GFN1-xTB (tight binding) run on Nb3WS8 (C2/m) (remark: without LO-TO splitting) finished: maximum zone-center phonon frequency (no LO-TO splitting) = 376 cm⁻¹